Simulation summary

compound; symmetry; system; method; VBM depth below vacuum [eV]; measured
PbS; Cmcm; (010) surface; r2SCAN+rVV10; 4.57; PbS (Fm-3m): ionisation energy = 5 eV (photoemission threshold)
trigonal O9Sr3Ta2Zn(01-12) slab; P-3m1; -; r²SCAN; 5.86; -
trigonal Ca2MgO8Si2Sr(11-20) slab; P-3; -; r²SCAN; 6.30; -
SnNb2O6; C2/c; (100) surface; r²SCAN; 5.45; -
pseudobrookite O5Sc2Ti(110) slab; -; -; r²SCAN; 6.44; -
rhombohedral Ca2IN(10-14) slab; R-3m; -; r2SCAN+rVV10; 4.24; -
tetragonal Mg4SSe2Te(114) slab; P-4m2; -; r²SCAN; 6.00; -
baghdadite (Ca3O9Si2Zr); -; (10-2) facet; r²SCAN; 5.57; -
trigonal BrI2K3(10-12) slab; P-3m1; -; r²SCAN; 5.88; -
monoclinic C4N4S3(10-1) slab; P21/m; -; r2SCAN+rVV10; 6.27; -
orthorhombic Cs2O2(011) slab; Immm; -; r²SCAN; 1.63; -
grossite (Al4CaO7); -; (100) facet; r²SCAN; 7.29; -
orthorhombic GaRa2S5Sb(011) slab; Pnma; -; r2SCAN+rVV10; 4.81; -
orthorhombic BaS3Sn(011) slab; Pnma; -; r²SCAN; 5.63; -
cubic N6WZr3(111) slab; Ia-3; -; r²SCAN; 5.34; -
tetragonal Bi3O2S3(001) slab; I4/mmm; -; r2SCAN+rVV10; 4.74; -